Calculated properties

AlB2-type ScB$_{2}$, Sc-site Na, on 1 of 8 sublattice sites by BEEF-vdW → energy of substitution 4.10 eV
Te1 Zr7 in #225, point defect P_Te, substitution level 1/4 by LDA (remark: doubtful: it includes the strain energy of another functional's geometry) → energy of substitution -0.10 eV
stannite Cu2HgSnTe4, point defect Pd_Sn, substitution level 1/4 by MACE-MPA-0 (machine-learned potential) → energy of substitution 0.74 eV
In2 Pt1 Y6 in #189, point defect Ta_Y (14-fold site), substitution level 1/18 by r²SCAN → energy of substitution 1.44 eV
MoSi2-type Au2Al in I4/mmm, In substituting for Al, 1 in 9 by HSE06 → energy of substitution 0.84 eV
Ba1 In2 O4 in #11, point defect Ga_In (site 1 of 2), substitution level 1/8 by r²SCAN → energy of substitution -0.05 eV
ordered CuIn0.5Ga0.5Te2 in #121, point defect Zn_Ga, substitution level 1/4 by PBEsol → energy of substitution 0.07 eV
HgZnSe2 in P3m1, Cd substituting for Zn (site 4 of 4), 1 in 12 by PBEsol → energy of substitution 0.09 eV
Al2 Ta1 Zn1 in #123, point defect Mo_Ta, substitution level 1/8 by r2SCAN+D3(BJ)-ATM → energy of substitution 0.40 eV
CaSi3 in I4/mmm, Sc substituting for Ca (17-fold site), 1 in 16 by HSE06 (remark: doubtful: it includes the strain energy of another functional's geometry) → energy of substitution -0.03 eV
Cd3 S4 Sn1 in #123, point defect Se_S (next to 5 Cd and 1 Sn), substitution level 1/16 by PBEsol → energy of substitution 0.16 eV
K4SnO4 in P-1, Na substituting for K (site 4 of 4), 1 in 16 by HSE06 → energy of substitution 0.15 eV
Bi1 F6 Na1 in #148, point defect Li_Na, substitution level 1/4 by HSE06 (remark: doubtful: it includes the strain energy of another functional's geometry) → energy of substitution 0.10 eV
Cs2VCl4Br2 in I4/mmm, Sr substituting for Cs, 1 in 8 by PBEsol → energy of substitution -2.13 eV
ordered Ga0.5Al0.5P in #5, point defect Pb_Ga (site 3 of 3), substitution level 1/9 by r2SCAN+rVV10 → energy of substitution 2.40 eV
Ta3Si5C8 in Pm, Sb substituting for Si (site 4 of 5), 1 in 10 by r²SCAN → energy of substitution 2.03 eV
beta-GaSe in #194, point defect Pt_Ga, substitution level 1/16 by PET-OMat-S+D3(BJ) (machine-learned potential) → energy of substitution 2.11 eV
Mg3 Ni8 Y1 in #160, point defect Ca_Mg (next to 4 Mg and 12 Ni), substitution level 1/12 by PBEsol → energy of substitution 0.02 eV
Al1 C1 Ti3 in #166, point defect Bi_Ti, substitution level 1/21 by HSE06 → energy of substitution 5.40 eV
rock-salt InAs in #225, point defect W_In, substitution level 1/16 by r2SCAN+D3(BJ)-ATM (remark: doubtful: it includes the strain energy of another functional's geometry) → energy of substitution 1.30 eV
Ag2 Ge1 Hg1 Se2 Te2 in #5, point defect Cu_Hg, substitution level 1/4 by r2SCAN+D3(BJ) (remark: doubtful: it includes the strain energy of another functional's geometry) → energy of substitution 0.52 eV
HfTe2 in P63mc, Ta substituting for Hf, 1 in 8 by mBEEF (remark: doubtful: it includes the strain energy of another functional's geometry) → energy of substitution 1.97 eV
half-Heusler TiPtGe in #216, point defect Fe_Ti, substitution level 1/8 by vdW-DF2 (remark: doubtful: it includes the strain energy of another functional's geometry) → energy of substitution 2.48 eV
Au5 Sn1 in #155, point defect Ni_Sn, substitution level 1/4 by PET-OMat-S (machine-learned potential) → energy of substitution 0.75 eV